{"formula": "reaction Ru(cymene)(tmm)* → Ru(cymene)* + tmm* on Ru(0001) precovered with 5.0 H per nm²", "case": "1.59 nm² cell, cymene: p-cymene, tmm: trimethylenemethane", "xc": "rev-vdW-DF2", "remark": "this method missed its lab check on clean surfaces' barriers; the search may have missed a lower arrangement of the layer; DFT didn't follow the whole path", "E_TS − E_IS, with the adsorbed reactant as initial state [eV]": 0.92}
{"formula": "Au", "sg": "Fm-3m", "case": "free-standing 1.19 nm thick (111) film, 5 atomic layers, with 6.8 H atoms/nm² adsorbed in an ordered layer on the top face", "xc": "RPBE on rescaled r2SCAN geometries", "density of states at the Fermi energy per conductor atom [states/(eV atom)]": 0.304}
{"formula": "monoclinic hafnia", "sg": "P21/c", "case": "C on the O site complexed with Ta on the Hf site, charge 0, spin 1/2, on the O site with 4 Hf at a mean 2.20 Å, about C1 symmetry, nucleus: Ta with 6 O at 1.96 to 2.26 Å and 1 C at 2.03 Å, part of the defect, 2.03 Å from the atom with the most spin", "xc": "r2SCAN on HSE06 geometries", "remark": "this charge is never the stable one", "net spin within the atom's Voronoi cell [electrons]": -0.008}
{"formula": "amorphous In-Zn oxide (In:Zn = 2:1)", "case": "In atom (bonded to 6 O at 2.09 to 2.30 Å), defect-free, quenched sample 6", "xc": "LAK on r2SCAN geometries", "remark": "such values missed their lab check, which had only other elements; a learned potential made the glass", "¹¹⁵In quadrupolar coupling constant C_Q [MHz]": -132}
{"formula": "atomic Cl adsorbed on Ni-terminated δ-Ni2Si(100) (axes b < a < c) precovered with 2.9 CH2CHCH2 per nm²", "case": "1.05 nm² cell", "xc": "r2SCAN+rVV10//rev-vdW-DF2", "remark": "the same calculation in rev-vdW-DF2 missed its lab check on clean surfaces", "E_ad (negative = bound) [eV]": -3.42, "ΔΔE_ads vs. clean surface (positive = weaker binding) [eV]": 0.27}
{"formula": "aqueous species Mo(H3SiO4)(H2O)5²⁺", "case": "octahedral, quartet, ligand bound by 1 O, protonated at O ×3; ligand, in any protonation state: silicate", "xc": "B3LYP-D4/C-PCM with no outer waters", "O-H bond distance (most positive H) [Å]": 0.973, "zero point energy E_ZP [kJ/mol]": 453.8, "molybdenum coordination number (CN)": 6}
{"formula": "clean InP(110)", "case": "gain peak (mostly the antisymmetric C-H stretch of CH3 bonded to N; the lower in wavenumber of 2 such) in the infrared difference spectrum (after less before, reacting groups only, field normal to the surface, 20 cm-1 line width) of the step SiMe3(NMe2) → SiMe3* + NMe2*, in-plane cell area of 1.5 nm²", "xc": "r2SCAN+rVV10", "remark": "the product may have lower forms", "harmonic vibrational frequency [1/cm]": 2934}
{"formula": "the reaction Co(iPr-amd)2* → Co(CH3CH(CH3)NC(CH3)NC(CH3)CH3)(iPr-amd)* + H* on Co/Si-terminated CoSi(100) precovered with 2.6 CH3 per nm²", "case": "1.56 nm² cell, iPr-amd: N,N'-diisopropylacetamidinate", "xc": "optB88-vdW//rev-vdW-DF2", "remark": "the same calculation in rev-vdW-DF2 missed its lab check on clean surfaces' barriers; the barrier may be far too high, as the path may not begin at the reactant's lowest pose; it binds differently on the clean surface", "ΔE_TS relative to the clean surface (gas-phase reference for both) [eV]": 1.02}